Calculated properties

Calculations on Nb2Pd3 in Immm (+1.5% uniaxial strain along [010]) with WC yield a DOS within ~0.2 eV of EF of 0.730 states/eV per atom.
Calculations on CsCo2P2 in I4/mmm (-0.8% uniaxial strain along [001]) with DFT-HSE06 yield a calculated band gap of 0.0 eV.
Calculations on Ru2Pt in P63/mmc with DFT-PBEsol yield a mean atomic volume of 14 A^3/atom.
With MACE-MPA-0 (machine-learned potential), we obtain for SnGeO4 in Pmmm (+4.5% uniaxial strain along [100], other dimensions held) a lowest q = 0 optical phonon frequency ν_opt (minus sign if imaginary) of 90.01 1/cm.
Calculations on LaYSbTe in R3m with MACE-MPA-0 (machine-learned potential) yield a mean atomic volume of 32 A^3/atom.
Calculations on PbRuTeO6 in P312 (+2% biaxial strain in the (0001) plane) with DFT (LDA) yield a total magnetic moment per atom of 0.2 Bohr magnetons per atom.
With DFT-PBEsol, we obtain for K2AuI in Fm-3m a ΔEf of -0.8 eV per atom.
With DFT (LDA), we obtain for BaCaW2O8 in I-4m2 a calculated minimum direct energy gap of 4.489 eV.
Calculations on In2Al2As3Bi in Amm2 with r2SCAN+D3(BJ) yield a mean atomic volume of 27 A^3/atom.
With DFT-PBEsol, we obtain for GaAl2BP4 in R3m a mean atomic volume of 18 A^3/atom.
With DFT-HSE06, we obtain for Mg3Sc2O6 in R3m a calculated minimum direct energy gap of 4.553 eV.
Calculations on MgZn3Te4 in P-4m2 with DFT-HSE06 yield an a of 4.393 angstrom, a c of 12.51 angstrom, a theoretical density of 5.029 g cm⁻³ and a mean NN distance of 2.683 angstrom.
With DFT-PBEsol, we obtain for Rb2MgCdF6 in Fm-3m (+2.25% biaxial strain in the (001) plane, other dimensions held) a ΔE vs. the undeformed cell of 7.059 meV/atom and an average in-plane stress (tensile positive) of 3.130 GPa.
Calculations on Cs2AgYCl6 in Fm-3m with B3PW91 yield a calculated band gap of 5.7 eV.
With r2SCAN+D3(BJ)-ATM, we obtain for CaCu4P2 in R-3m (-0.5% biaxial strain in the (0001) plane) a DOS within ~0.2 eV of EF of 0.193 states/eV per atom, a ΔE vs. the undeformed cell of 0.566 meV/atom and an average in-plane stress (tensile positive) of -1.334 GPa.
Calculations on InGa2P3 in C2/m with HISS yield a calculated minimum direct energy gap of 1.764 eV.
Calculations on chalcopyrite AgAlS2 in I-42d with DFT-r2SCAN (remark: doubtful) yield a lattice thermal conductivity (κxx + κyy + κzz)/3 at room temperature of 1.236 W/m·K, a phonon thermal conductivity perpendicular to the c-axis at room temperature of 1.254 W/m·K, a c-axis lattice thermal conductivity at room temperature of 1.201 W/m·K and a direction-averaged lattice contribution to the thermal conductivity at room temperature with every element isotopically pure of 1.241 W/m·K.
Calculations on FeVF6 in Fm-3m (on the lattice of FeNbF6) with DFT-PBEsol (remark: doubtful: the cells may be in different spin or electronic states, so their differences needn't come from the stated change) yield a DOS within ~0.2 eV of EF of 1.812 states/eV per atom and a spin polarization ratio near the Fermi energy of 13.62 %.
With PET-OMAD-S (machine-learned potential), we obtain for ZnV4GaC2 in P-6m2 a lowest q = 0 optical phonon frequency ν_opt (minus sign if imaginary) of 95.38 1/cm.
With DFT-HSE06, we obtain for BaSrCrTaO6 in F-43m (remark: not the ground state) a mean atomic volume of 13 A^3/atom.
Calculations on Ti4RhAu7 in C2/m with PET-OMat-S (machine-learned potential) yield a bulk modulus B of 146 GPa.
Calculations on V2ZnPd5 in I4/mmm with DFT-r2SCAN yield a total magnetic moment per atom of 0.6 Bohr magnetons per atom.
With DFT-r2SCAN, we obtain for Hf3ZrPd6Ag2 in I4mm a mean atomic volume of 17 A^3/atom.
Calculations on BeCd3SeTe3 in Amm2 with mBEEF yield a hole conductivity effective mass (directional harmonic mean) of 0.273 m0.